trigonal Al$_3$Cu$_2$ [P$\bar{3}$m1, no. 164]
functional: r2SCAN meta-GGA
vibrational Helmholtz energy A$_{vib}$ at 50 K: 41 meV atom⁻¹
vibrational Helmholtz energy A$_{vib}$ at 100 K: 39 meV atom⁻¹
vibrational Helmholtz energy A$_{vib}$ at 200 K: 25 meV atom⁻¹
vibrational Helmholtz energy A$_{vib}$ at 298 K: 2 meV atom⁻¹
vibrational Helmholtz energy A$_{vib}$ at 600 K: -111 meV atom⁻¹
vibrational Helmholtz energy A$_{vib}$ at 1000 K: -320 meV atom⁻¹

trigonal CrKO$_8$S$_2$ [P$\bar{3}$, no. 147]
functional: r²SCAN+U
vibrational Helmholtz energy A$_{vib}$ at 50 K: 92 meV atom⁻¹
vibrational Helmholtz energy A$_{vib}$ at 100 K: 90 meV atom⁻¹
vibrational Helmholtz energy A$_{vib}$ at 200 K: 81 meV atom⁻¹
vibrational Helmholtz energy A$_{vib}$ at 298 K: 66 meV atom⁻¹
vibrational Helmholtz energy A$_{vib}$ at 600 K: -12 meV atom⁻¹
vibrational Helmholtz energy A$_{vib}$ at 1000 K: -166 meV atom⁻¹

orthorhombic ordered Sn$_{0.25}$Ge$_{0.75}$O$_2$ [Immm, no. 71]
functional: r2SCAN meta-GGA
vibrational Helmholtz energy A$_{vib}$ at 50 K: 80 meV atom⁻¹
vibrational Helmholtz energy A$_{vib}$ at 100 K: 79 meV atom⁻¹
vibrational Helmholtz energy A$_{vib}$ at 200 K: 73 meV atom⁻¹
vibrational Helmholtz energy A$_{vib}$ at 298 K: 61 meV atom⁻¹
vibrational Helmholtz energy A$_{vib}$ at 600 K: -9 meV atom⁻¹
vibrational Helmholtz energy A$_{vib}$ at 1000 K: -156 meV atom⁻¹

triclinic O$_9$P$_3$Ru [P$\bar{1}$, no. 2]
functional: r2SCAN meta-GGA
vibrational Helmholtz energy A$_{vib}$ at 50 K: 101 meV atom⁻¹
vibrational Helmholtz energy A$_{vib}$ at 100 K: 99 meV atom⁻¹
vibrational Helmholtz energy A$_{vib}$ at 200 K: 93 meV atom⁻¹
vibrational Helmholtz energy A$_{vib}$ at 298 K: 81 meV atom⁻¹
vibrational Helmholtz energy A$_{vib}$ at 600 K: 14 meV atom⁻¹
vibrational Helmholtz energy A$_{vib}$ at 1000 K: -125 meV atom⁻¹

La2HfO5 [C2/c]
functional: r2SCAN meta-GGA
vibrational Helmholtz energy A$_{vib}$ at 50 K: 54 meV atom⁻¹
vibrational Helmholtz energy A$_{vib}$ at 100 K: 52 meV atom⁻¹
vibrational Helmholtz energy A$_{vib}$ at 200 K: 39 meV atom⁻¹
vibrational Helmholtz energy A$_{vib}$ at 298 K: 19 meV atom⁻¹
vibrational Helmholtz energy A$_{vib}$ at 600 K: -83 meV atom⁻¹
vibrational Helmholtz energy A$_{vib}$ at 1000 K: -275 meV atom⁻¹

tetragonal BeGe$_2$N$_4$Zn [I$\bar{4}$, no. 82]
functional: r2SCAN meta-GGA
vibrational Helmholtz energy A$_{vib}$ at 50 K: 88 meV atom⁻¹
vibrational Helmholtz energy A$_{vib}$ at 100 K: 87 meV atom⁻¹
vibrational Helmholtz energy A$_{vib}$ at 200 K: 82 meV atom⁻¹
vibrational Helmholtz energy A$_{vib}$ at 298 K: 71 meV atom⁻¹
vibrational Helmholtz energy A$_{vib}$ at 600 K: 6 meV atom⁻¹
vibrational Helmholtz energy A$_{vib}$ at 1000 K: -132 meV atom⁻¹

orthorhombic As$_2$O$_6$S [P2$_1$2$_1$2, no. 18]
functional: r²SCAN+rVV10
vibrational Helmholtz energy A$_{vib}$ at 50 K: 82 meV atom⁻¹
vibrational Helmholtz energy A$_{vib}$ at 100 K: 80 meV atom⁻¹
vibrational Helmholtz energy A$_{vib}$ at 200 K: 68 meV atom⁻¹
vibrational Helmholtz energy A$_{vib}$ at 298 K: 51 meV atom⁻¹
vibrational Helmholtz energy A$_{vib}$ at 600 K: -37 meV atom⁻¹
vibrational Helmholtz energy A$_{vib}$ at 1000 K: -205 meV atom⁻¹

tetragonal InO$_4$P [I4$_1$/amd, no. 141]
functional: r2SCAN meta-GGA
vibrational Helmholtz energy A$_{vib}$ at 50 K: 88 meV atom⁻¹
vibrational Helmholtz energy A$_{vib}$ at 100 K: 87 meV atom⁻¹
vibrational Helmholtz energy A$_{vib}$ at 200 K: 79 meV atom⁻¹
vibrational Helmholtz energy A$_{vib}$ at 298 K: 65 meV atom⁻¹
vibrational Helmholtz energy A$_{vib}$ at 600 K: -9 meV atom⁻¹
vibrational Helmholtz energy A$_{vib}$ at 1000 K: -160 meV atom⁻¹